Simulation summary

crystal	space group	system	method	result
CsVOF3	Pbam	-	r²SCAN	shear elastic modulus 18 GPa; Young's modulus E 46 GPa
MgPdTe	F-43m	(100) surface	r²SCAN	surface formation energy 0.67 J m-2
GdGaSn2	Cmcm	-	r²SCAN	mean atomic volume 25.5 A^3/atom
LaPt2Ga5	Immm	-	r²SCAN	mean atomic volume 18.6 A^3/atom